Calculated properties

According to HSE06, O on N's site next to Sc on Al's site in wurtzite AlN (P63mc) (charge 0, spin 1/2, about C1 symmetry, nucleus: Sc with 3 N at 2.02 to 2.13 Å and 1 O at 2.14 Å, part of the defect and with the most spin) (remark: transition-metal guests' couplings missed their lab check; the orbital term is left out, and may be large) has a ⁴⁵Sc principal hyperfine coupling constant (smallest in magnitude) of 51.4 MHz, a principal ⁴⁵Sc hyperfine coupling constant (second largest in magnitude) of 66.5 MHz, a ⁴⁵Sc A-tensor principal component of largest magnitude of 169 MHz and a core-polarization contribution to the ⁴⁵Sc isotropic hyperfine coupling constant of -50.1 MHz.
According to HSE06, Sc on Al's site in alpha-Al2O3 (R-3c) (charge -1, spin 1/2, about C1 symmetry, nucleus: Sc with 6 O at 2.04 to 2.19 Å, part of the defect and with the most spin) (remark: transition-metal guests' couplings missed their lab check; the orbital term is left out, and may be large) has a ⁴⁵Sc principal hyperfine coupling constant (smallest in magnitude) of 17.3 MHz, a principal ⁴⁵Sc hyperfine coupling constant (second largest in magnitude) of -92.3 MHz, a ⁴⁵Sc A-tensor principal component of largest magnitude of -111 MHz and a core-polarization contribution to the ⁴⁵Sc isotropic hyperfine coupling constant of -146 MHz.
According to HSE06, a substitutional Sc impurity at the Hf site in hafnium orthosilicate (HfSiO₄) (I4₁/amd) (charge +1, spin 1, about C1 symmetry, nucleus: Sc with 8 O at 2.05 to 2.77 Å, part of the defect, 2.29 Å from the atom with the most spin) (remark: transition-metal guests' couplings missed their lab check; a lower, rearranged state exists) has a ⁴⁵Sc principal hyperfine coupling constant (smallest in magnitude) of -7.13 MHz, a principal ⁴⁵Sc hyperfine coupling constant (second largest in magnitude) of -7.71 MHz, a ⁴⁵Sc A-tensor principal component of largest magnitude of -8.58 MHz and a core-polarization contribution to the ⁴⁵Sc isotropic hyperfine coupling constant of 0.50 MHz.